Computed values

wurtzite gallium nitride (P63mc), defect pair of a substitutional beryllium impurity at the gallium site and a substitutional silicon impurity at the gallium site, charge 0, Cs symmetry, local vibrational mode: the 3rd highest of 9, mainly a stretch of N-Si by PBEsol at r2SCAN's lattice (remark: may lie within the host's longitudinal optical band) → harmonic vibrational frequency 744 1/cm
α-cristobalite SiO2(101) with 4.9 single silanols per nm², band of the O-H stretch of weakly hydrogen-bonded OH bonded to Hf and Si (one mode per cell) at the reacting site after the step Ga-O-H* + HfCl4 → Ga-O-HfCl3* + HCl (earlier: GaMe3 binds at O-H and loses Me as CH4, then H2O replaces the grafted group's Me with OH, releasing CH4 (twice)), 1.6 nm² cell by GGA-PBEsol (remark: such values missed their lab check in r2SCAN+rVV10; another conformer than in r2SCAN+rVV10; the product may have lower forms) → harmonic frequency 3367 1/cm
β-Si3N4(0001) with 6.0 NH2/nm² and 6.0 NH/nm², band of the bend of NH bonded to two Si (the higher in wavenumber of 2 such; one mode per cell) at the reacting site before the step N-H* + N-Hf(NH2)3* → (N)2Hf(NH2)2* + NH3 (earlier: HfCl4 binds at N-H and loses Cl as HCl, then NH3 replaces the grafted group's Cl with NH2, releasing HCl (three times)), 1.5 nm² supercell by GGA-PBEsol (remark: such values missed their lab check in r2SCAN+rVV10) → harmonic frequency 1251 1/cm
adsorbate-free (-111) face of monoclinic-phase HfO2, band of the antisymmetric Si-C stretch of CH3 bonded to Si (mixed with the rock of CH3 bonded to Si; 2 modes per cell) at the reacting site after the step SiMe3(NMe2) → SiMe3* + NMe2*, 1.3 nm² supercell by r2SCAN+rVV10 (remark: such values missed their lab check in r2SCAN+rVV10; the product may have lower forms) → intensity-weighted band centre (harmonic) 683 1/cm, harmonic vibrational frequency upon H-to-D isotopic substitution 558 1/cm